Simulation summary

formula, method, remark, 0 K thermochemical threshold energy [eV]
gas-phase dissociative electron attachment e⁻ + InBr3(NHMe2) → InBr2(NHMe2) + Br⁻, r²SCAN-D4//ωB97X-D3(BJ), not checked against measurements, 0.15
EI fragmentation Rh(SiH3)(CO)4 + e⁻ → [SiH3]⁺ + Rh(CO)4 + 2e⁻ (gas phase), r²SCAN-D4//ωB97X-D3(BJ), not checked against measurements, 10.88
gas-phase DEA reaction Sb(CF3)Cl2 + e⁻ → Sb(CF3)Cl + Cl⁻, r²SCAN-D4//ωB97X-D3(BJ), not checked against measurements, -0.21
reaction Mg(NH2)2(g) + e⁻ → Mg(NH2)(g) + NH2⁻(g), r²SCAN-D4//ωB97X-D3(BJ), not checked against measurements, 2.81
"dissociative (e,2e) reaction of gas-phase CHClBr leading to neutral CHBr and the Cl⁺ ion", CCSD(T)//ωB97X-D3(BJ), not checked against measurements; a ground state's spin is unsure; spin-contaminated, 16.49
EI fragmentation of gaseous Cu(NH3) to Cu⁺ (Cu(NH3) + e⁻ → Cu⁺ + NH3 + 2e⁻), ωB97M-V//ωB97X-D3(BJ), not checked against measurements, 8.21
the gas-phase dissociative ionization e⁻ + Ti(SiMe3)Cl3 → TiCl3⁺ + SiMe3 + 2 e⁻, r²SCAN-D4//ωB97X-D3(BJ), not checked against measurements, 10.56
InCl2⁺ + NH2 + 2e⁻ channel in electron ionization of gas-phase InCl2(NH2), r²SCAN-D4//ωB97X-D3(BJ), not checked against measurements, 10.93
gas-phase dissociative ionization e⁻ + SiHMeCl2 → SiMeCl2 + H⁺ + 2 e⁻, B2GP-PLYP-D3(BJ)//ωB97X-D3(BJ), not checked against measurements, 17.41
"dissociative (e,2e) reaction of gas-phase COBr2 leading to neutral COBr and the Br⁺ ion", ωB97M-V//ωB97X-D3(BJ), not checked against measurements, 13.99
capture of a free electron by vapor-phase FeI2(CO)4 with dissociation to FeI2(CO)3⁻ + CO, B2GP-PLYP-D3(BJ)//ωB97X-D3(BJ), not checked against measurements, -2.59
the gas-phase dissociative electron attachment e⁻ + SiCl(OH) → Si(OH)⁻ + Cl, r²SCAN-D4//ωB97X-D3(BJ), not checked against measurements, 4.04